Calculated properties

| formula | space group | case | method | remark | result |
|---|---|---|---|---|---|
| OH-terminated α-cristobalite SiO2(101) with 4.9 single Si-OH groups per nm² | - | band of the O-H stretch of hydrogen-bonded OH bonded to Si (the higher in wavenumber of 2 such; one mode per cell) at the reacting site after the step Mg-O-H* + Hf(NMe2)4 → Mg-O-Hf(NMe2)3* + HNMe2 (earlier: MgCp2 binds at O-H and loses Cp as CpH, then H2O replaces the grafted group's Cp with OH, releasing CpH), cell area 1.6 nm² | PBEsol | such values missed their lab check in r2SCAN+rVV10; the product may have lower forms | vibrational frequency in the harmonic approximation 3372 cm^-1 |
| a-In-Ga-O (cation ratio In:Ga = 1:2) | - | O atom (bonded to 1 In and 2 Ga; 3.64 Å from the defect) at an O vacancy (charge +2; the missing O was bonded to 1 In and 2 Ga; nearest metals Ga at 1.7 Å, Ga at 2.0 Å, In at 2.5 Å, Ga at 3.0 Å and Ga at 3.0 Å) | r²SCAN | such values missed their lab check; a learned potential made the glass | C_Q(¹⁷O) 4.63 MHz; electric-field-gradient (EFG) asymmetry η 0.23 |
| Mn-substituted In2O3 (Ia-3, 3.12% of In atoms replaced, dopant density 9.5×10²⁰ cm⁻³) | - | ordered neutral dopants, site CN = 6 (O neighbors), undoped-host lattice (r2SCAN), site sym. 2, w/o SOC | LAK on r2SCAN geometries | not checked against measurements; another form is close in energy, and other methods may prefer it | calculated band center of the lowest spin-majority impurity band in the band gap, measured from the valence band maximum 0.12 eV; calculated lower band edge of the lowest impurity band in the majority-spin channel inside the gap, above the valence-band top 0.08 eV; calculated maximum energy of the lowest majority-spin defect band in the gap above the valence band edge 0.17 eV; filling of the lowest majority-spin dopant-induced band inside the gap 100 %; localization on Mn of the lowest majority-spin impurity band in the gap 29 %; percentage of the lowest majority-spin in-gap impurity band on the neighbors of Mn 32 % |
| Ru(0001)-(1×1)-H with H in all fcc hollows | - | Cl atom (bonded to Al; one of 2 alike) of intact adsorbed AlMeCl2, θ = 0.99 nm⁻² | RPBE ΔSCF on r2SCAN+rVV10 geometries | not checked against measurements | core-level Cl 2p3/2 binding-energy shift (relative to Cl bonded to Al in gaseous AlMeCl2, after adding the adsorbate-free surface's work function) -2.93 eV |
| gas-phase dissociative electron attachment e⁻ + NbF4(NEtMe) → NbF4⁻ + NEtMe | - | - | ωB97M-V//ωB97X-D3(BJ) | not checked against measurements | minimum energy thermochemically required for the reaction at 0 K 1.32 eV |
| substitutional W on an Ga site near the amorphous HfO2/amorphous InGa3Zn2O8 interface | - | distance to interface 2 = 0.9 Å, in a-InGa3Zn2O8, O coordination number 4 | HSE06 | one site in one model | integrated spin density in charge state +3 0.00 μ_B; length of the shortest bond formed by the W atom, with O, charge state +3 1.762 Å; q_IAO(W), charge state +3 2.04 e |
| β-Si3N4 | - | P–Ge complex (P_Si–Ge_Si), spin-polarized, total moment 0 μB at charge state -1 and 1 μB at charge state -2, not the lowest-energy structure but a metastable one at charge state -2 | r²SCAN | it has rearranged away from the named sites; one charge is never the lowest (negative U); such energies were too low in their lab check | vertical optical ionization energy, electron to the conduction band, initial charge state -2 1.75 eV; Eem^vert (h⁺ capture, initial q = -2) 3.24 eV |
| a-In-Zn-O (cation ratio In:Zn = 1:2) | - | O atom (bonded to 2 In and 2 Zn; 2.90 Å from the defect) at an O vacancy holding two H (charge +2; as one H on metal and a hydroxyl; the missing O was bonded to 1 In and 3 Zn; nearest metals Zn at 1.9 Å, Zn at 2.0 Å, In at 2.2 Å, Zn at 2.2 Å and Zn at 2.8 Å) | r²SCAN | such values missed their lab check; a learned potential made the glass; the sign means little, as η is near 1 | C_Q(¹⁷O) -2.51 MHz; electric-field-gradient (EFG) asymmetry η 0.91 |
| CH3C(CH)(CH3)NH2* + O* → CH3C(C)(CH3)NH2* + OH* on W(110) | - | - | harmonic transition-state theory on RPBE//rev-vdW-DF2 | - | base-10 logarithm of the per-site forward rate constant in s⁻¹ at 200 °C and unit coverages -0.4; base-10 logarithm of the per-site forward rate constant in s⁻¹ at 300 °C and unit coverages 2.0; base-10 logarithm of the per-site forward rate constant in s⁻¹ at 400 °C and unit coverages 3.7; log10 kb (s⁻¹ per site, unit coverages) at 300 °C 6.6 |
| ZrS2 | P-3m1 | 1T polytype, in shear on (0001) along [2-1-10], other stresses relaxed | rev-vdW-DF2 | not checked against measurements; the indices depend on the axes' setting, which may be turned 180° about c from the usual one | engineering shear strain γ at the ideal shear strength 8.8 % |
| regular Si-Si bond with 2 added H in the interfacial region of Si4O5N2 on Si(001) | - | at a depth of 1.0 Å in the Si from interface 1 | HSE06 | one site in one model; its rebonding leaves an atom further out short of a bond; the defect moves or rebonds away from this site; this method missed its lab check | isotropic Si-29 hyperfine coupling constant of the atom with the largest spin density, charge state +1 -115.9 MHz |
| diffusion of subsurface Cl toward the Si-terminated IrSi(011) surface | - | with b < a < c, Cl loading of 1.3 atoms/nm², from the most stable site in the first 2.15 Å beneath the surface out to the most stable surface site | r2SCAN+rVV10 on rescaled rev-vdW-DF2 geometries | not checked against measurements; a host atom moved far off its site; metastable, as a structure with a displaced host atom lies over 1 eV lower; a whole plane shifted sideways, so it may depend on the slab's size; a lower minimum on the inner side makes the barrier from there higher; the saddle leads to a state with a displaced host atom; not the effective barrier, as the route passes a lower minimum that would trap the atom | saddle-point energy relative to the initial site, ZPE not included 0.47 eV |
| a-Ga-Zn-O (cation ratio Ga:Zn = 1:5) | - | O atom (neighbours Zn at 1.91 Å (which has 4 O), Zn at 1.99 Å (4 O), Zn at 2.02 Å (5 O), Zn at 2.03 Å (4 O); 3.3 Å from the defect) at an O vacancy (charge 0; the missing O was bonded to 2 Ga and 1 Zn; nearest metals Ga at 1.3 Å, Ga at 1.5 Å, Zn at 2.6 Å, Zn at 3.1 Å and Zn at 3.1 Å), 1 eV broadening, energies calibrated against the measured ZnO peak | r2SCAN with half a core hole | not checked against measurements; a learned potential made the glass | O K-edge absorption intensity at the top of peak 1 of 2 (as a cross section) 1.33 Mb; O K-edge absorption cross section at the 2nd of 2 peaks 0.53 Mb |
| parallel bilayer of GaSe-type AlS on HfS2 sliding from AbC AbbA to AbC BccB stacking | - | stacking sequence read from the bottom up, capital letters denote anions, lattice-matched by strain | optB86b-vdW | not checked against measurements | in-plane lattice parameter a 3.586 Å; change in the potential step ΔV = V(vacuum above) − V(vacuum below) -57.6 mV; switchable 2D polarisation (half the magnitude of the change in vertical dipole per unit area) 0.255 pC/m; peak interlayer shear stress (out of AbC AbbA stacking) 388 MPa |
| amorphous Si2N2O with 1.7 NH2, 3.4 OH and 3.4 NH per nm² | - | etch step (*N)(*O)2Si(NH2) + H2O(g) → (*N)(*O)2Si(OH) + NH3(g) (H2O replacing NH2), at the Si that starts bonded to O at 1.63, O at 1.64, N at 1.71 and N at 1.72 Å, whose 1.71 Å bond breaks, 1.18 nm² cell | transition-state theory on rev-vdW-DF2//r2SCAN+rVV10 | r2SCAN+rVV10 missed its lab check on barriers; its edge-sharing tetrahedra may be unusually reactive; one patch of a glass that a learned potential made; one site of one small amorphous model; the surface is metastable, as it has a lower form | log₁₀[r(1 Torr, 250 °C)/s⁻¹] for reaction from the gas phase (r per free site) -2.5; log₁₀[r(1 Torr, 600 °C)/s⁻¹] for reaction from the gas phase (r per free site) -0.8; log10 k (k in s⁻¹, reaction from the adsorbed state, 25 °C) -6.6; log10 k (k in s⁻¹, reaction from the adsorbed state, 250 °C) 1.8; log10 k (k in s⁻¹, reaction from the adsorbed state, 600 °C) 6.2 |
| a-Al2O3 on a-InGaZn4O7 | - | Al atom (bonded to 4 O at 1.82 to 2.09 Å and 1 Zn at 2.77 Å; 1.9 Å from the defect's centre; 0.1 Å into the amorphous InGaZn4O7 from the interface) at an O vacancy (charge 0; 0.1 Å into the amorphous Al2O3 from the interface) in a stack | HSE06 ΔSCF | atoms' shifts narrowly missed their lab check; one small model of the interface; includes a wider rearrangement of the stack; the frozen core made Al's shifts 12% off in test molecules; includes this model's interface dipole | Al 2p core-electron binding energy shift (ΔCEBE), zeroed at the interior average of the amorphous Al2O3 film without the defect -0.35 eV |
| inward nitrogen diffusion at NiSi2(111) (Si-terminated) | - | initial state: most stable subsurface site down to 2.58 Å, final state: most stable site 2.58–5.16 Å deep, moving atom: the most weakly adsorbed of 3 N per cell (5.9 nm⁻²), others remain adsorbed | rev-vdW-DF2 + harmonic transition-state theory | not checked against measurements; the layer reconstructs the surface, and other reconstructions may be lower; a whole plane shifted sideways, so it may depend on the slab's size | rate constant at 200 °C expressed as log₁₀(k/s⁻¹) -5.2; rate constant at 300 °C expressed as log₁₀(k/s⁻¹) -2.0; rate constant at 400 °C expressed as log₁₀(k/s⁻¹) 0.3 |
| GaP (F-43m) at 6.25% Be occupancy of the Ga site (1.5×10²¹ Be atoms per cm³) | - | periodic charge-neutral doping, pristine r2SCAN lattice constants, SOC not included | TASK on r2SCAN geometries | not checked against measurements | Fermi energy below the valence band edge for jellium doping of the pure host to the same hole density 0.353 eV |
| reaction Ni(acac)* + H* → Ni* + Hacac* on Al-terminated NiAl(100) | - | Hacac: acetylacetone (enol), acac: acetylacetonate | RPBE//rev-vdW-DF2 | the saddle is only one stage's, and another may be higher; DFT didn't follow the whole path; an earlier saddle may be higher | activation energy relative to the separately adsorbed reactants 1.96 eV |
| the reaction Ni(acac)2(g) + 1/3 Si3H8(g) → NiSi(s) + 2 Hacac(g) + 1/3 H2(g) | - | Hacac: acetylacetone (enol), acac: acetylacetonate | optB88-vdW//rev-vdW-DF2 | this method missed its lab check, putting depositions too far uphill | electronic reaction energy ΔEr -1.43 eV; ΔG at 200 °C with each gas at 1 bar -2.08 eV; ΔG at 300 °C with each gas at 1 bar -2.22 eV; ΔG at 400 °C with each gas at 1 bar -2.36 eV |
| HfO2 | Pca21, #29 | Si–C complex (Si_Hf–C_O), charge -1, spin 1/2, on the O site with 4 Hf at a mean 2.18 Å, about C1 symmetry, nucleus: Hf with 6 O at 2.04 to 2.35 Å and 1 C at 2.33 Å, 2.33 Å from the atom with the most spin | DD-PBE0 on HSE06 geometries | this charge is never the stable one; the electron may be partly the host's own | net spin within the atom's Voronoi cell 0.042 electrons |
| otherwise hydrogen-terminated Si(001) 2x1 surface with rebonded SB-type steps | - | reaction C2H4(g) → C2H4* (addition to dangling bonds; one C atom bonds to each site) at the two atoms of the upper terrace's last dimer (bare Si and bare Si), 4.73 nm² surface cell | HSE06-D3(BJ)//r2SCAN+rVV10 with a ωB97M-V cluster correction | r2SCAN+rVV10 missed its lab check on barriers | Ea from the adsorbed state 0.11 eV; transition-state energy relative to the separated reactants -0.39 eV; reverse barrier 2.05 eV |
| SiC | P63mc, #186 | C primary knock-on atom (PKA), 4H polytype, PKA on one of the inequivalent sites with 4 Si nearest neighbors, 192-atom supercell at 0 K, recoil along [0.45 0.55 -1 0.12], 26° from the direction to a bonded neighbor, impact parameter 0.8 Å with the C atom 3.0 Å ahead | r2SCAN molecular dynamics | - | maximum displacement of the primary knock-on atom after a recoil of 11.9 eV 0.97 Å; maximum displacement of the primary knock-on atom after a recoil of 17.2 eV 1.48 Å; maximum displacement of the primary knock-on atom after a recoil of 20.6 eV 2.11 Å; maximum displacement of the primary knock-on atom after a recoil of 24.8 eV 2.83 Å; maximum displacement of the primary knock-on atom after a recoil of 29.7 eV 3.22 Å; maximum displacement of the primary knock-on atom after a recoil of 35.7 eV 3.66 Å |
| t-ZrO2 (101) slab in vacuum (P42/nmc, 6 cation layers) | - | 1 Si on Zr sites per 91 Å² surface cell, in the first cation layer, 1×2 supercell, bare, hkl referred to 3.6 × 3.6 × 5.2 Å | r2SCAN+rVV10 | not checked against measurements | mean effective coordination number (ECoN) of Si 3.9; average Si bond length 1.641 Å; mean Bader charge qB of silicon 3.19 e; mean change of the bond vectors well away from the dopants 0.01 Å |
| a-In–Ga–Zn–O with cation ratio In:Ga:Zn = 5:1:3 | - | In atom (neighbours O at 2.02, 2.07, 2.26 and 2.27 Å; H at 1.79 Å; nearest metal Zn at 3.31 Å; 1.79 Å from the defect) at an O vacancy holding two H (charge +2; as one H on metal and a hydroxyl; the missing O was bonded to 2 In, 1 Ga and 1 Zn; nearest metals In at 2.2 Å, Zn at 2.2 Å, In at 2.3 Å, Ga at 2.3 Å and In at 3.4 Å) | r2SCAN ΔSCF | not checked against measurements; a learned potential made the glass; without the cell's charged background, about 0.2 eV higher per unit of positive charge | In 3d core-level binding energy shift relative to the In average in the defect-free film 0.17 eV |
| amorphous In-Ga-Zn oxide (In:Ga:Zn = 4:1:1) | - | metal with the most spin at an O vacancy holding one H (charge 0; with one electron trapped on metals) | LAK on r2SCAN geometries | not checked against measurements; a learned potential made the glass; the isotropic part lacks core polarization; such forms are almost never the stable ones; most sites may ionize in a larger cell; some sites aren't minima in HSE06; some sites ionize in HSE06; some sites have a separate and much higher structure than the next lower charge's | isotropic ⁶⁹Ga hyperfine coupling, mean over 5 sites where that is Ga 1472 MHz; lowest isotropic hyperfine constant a_iso for ⁶⁹Ga of 5 sites where that is Ga 1034 MHz; highest isotropic ⁶⁹Ga hyperfine coupling constant among 5 sites where that is Ga 2194 MHz; scatter (1σ) of the isotropic ⁶⁹Ga hyperfine coupling over 5 sites where that is Ga 534 MHz |
| Nb4N3 | I4/mmm | interstitial Mn | r²SCAN | not checked against measurements | dissolution energy of Mn, referenced to bulk Mn 4.44 eV |
| Pd2Si | P-62m | Os on Pd's site, the lowest of the inequivalent sites | PBEsol on r2SCAN geometries | not checked against measurements | defect formation energy of dissolved Os, chemical potentials fixed by bulk Os and bulk Pd 1.72 eV |
| Pt impurity at the coincidence-matched Cu(111)/bilayer-graphene heterointerface | - | one solute per 0.66 nm² of interface, 12:13 surface-cell match, rotation angle 16.1°, graphene under -1.5% and -1.5% in-plane strain | rev-vdW-DF2 | the same calculation in r2SCAN missed its lab check; an idealized interface, with no sites tried inside the graphene | strengthening/embrittling energy per solute atom in the Rice-Wang model (solute on the cleaved graphene face, embrittling when negative) 4.67 eV |
| Ta5N6 | P63/mcm, #193 | Sb interstitial | RPBE on r2SCAN geometries | not checked against measurements; it pushes an atom of Ta off its site | dissolution energy of Sb, referenced to bulk Sb 7.09 eV |
| TaN | P-62m, #189 | single additional Zn atom, on a N site, having kicked out the N atom | r²SCAN | - | Bader charge on Zn -0.60 e; Zn magnetic moment 0 μ_B; relaxation volume 17.4 Å³; nearest Zn–N separation 1.96 Å; nearest Zn–Ta separation 2.32 Å |
| vacant Si site near the interface of SiO2 on 4H-SiC(1-100) | - | in 4H-SiC, 1.9 Å from interface 1, site coordinated by 4 C | r²SCAN | one site in one model; the same calculation in HSE06 missed its lab check | effective correlation energy U for defect charge q = -2 0.63 eV; effective correlation energy U for defect charge q = -3 0.60 eV |